First-principles data

a PtSSe (S-Pt-Se from the bottom) on GaS bilayer with the GaS layer on AbbA and the PtSSe layer on CaB sites (stacking listed bottom to top, anions in uppercase, layers strained to a common in-plane lattice constant) was studied in rev-vdW-DF2 (remark: not checked against measurements; sensitive to the choice of valence shells), where its E − E(AbbA BcA) equals 4.62 meV per unit cell and its interlayer distance between facing atomic planes equals 2.968 Å.
Within r²SCAN+rVV10, a SnSSe (S-Sn-Se from the bottom) on GaSe bilayer with the GaSe layer on AbbA and the SnSSe layer on CaB sites (stacking listed bottom to top, anions in uppercase, layers strained to a common in-plane lattice constant) (remark: not checked against measurements) is found to have an E − E(AbbA BcA) of 6.95 meV per unit cell, an interlayer distance between facing atomic planes of 3.176 Å, an electrostatic potential difference (vacuum above minus vacuum below) of 264.6 mV, an interlayer C-mode frequency (rigid-layer approximation) of 14.3 1/cm, a rigid-layer compressional mode frequency of 26.0 1/cm and a bottom-to-top interlayer electron transfer Δn of 1.25 ×10¹² cm⁻².